DFT (PBEsol) run on lithium aluminum disulfide (P3m1) finished: unit-cell parameter a = 3.754 angstrom, c = 6.389 angstrom, mass density = 2.088 g/cc, mean nearest-neighbour distance = 2.229 angstrom, shortest center-to-vertex distance in the S coordination polyhedron = 2.129 angstrom, longest S bond length in the first coordination shell = 2.571 angstrom
DFT (PBEsol) run on CdZnGa4O8 (F-43m) finished: Voigt-Reuss-Hill Poisson ratio ν_VRH = 0.339, longitudinal sound velocity vl (polycrystalline) = 6.466 km/s, transverse elastic wave velocity in the polycrystal = 3.195 km/s, θD from elastic constants = 480.4 K